gaseous CF2ClI (name: chlorodifluoroiodomethane) was studied in G0W0@ωB97X-D3(BJ)//ωB97X-D3(BJ) (remark: not checked against measurements), where its binding energy of occupied level 10 (counted from the highest, with levels of like energy grouped) equals 20.1 eV, its binding energy of occupied level 11 (counted from the highest, with levels of like energy grouped) equals 22.1 eV, its binding energy of occupied level 12 (counted from the highest, with levels of like energy grouped) equals 23.5 eV, its binding energy of occupied level 13 (counted from the highest, with levels of like energy grouped) equals 27.4 eV, its binding energy of occupied level 14 (counted from the highest, with levels of like energy grouped) equals 38.6 eV and its binding energy of occupied level 15 (counted from the highest, with levels of like energy grouped) equals 40.4 eV.

Within G0W0@ωB97X-D3(BJ)//ωB97X-D3(BJ), gaseous GeMe2(OH)2 (name: dihydroxydimethylgermane) (remark: not checked against measurements) is found to have a binding energy of occupied level 10 (counted from the highest, with levels of like energy grouped) of 22.6 eV, a binding energy of occupied level 11 (counted from the highest, with levels of like energy grouped) of 23.1 eV and a binding energy of occupied level 12 (counted from the highest, with levels of like energy grouped) of 30.5 eV.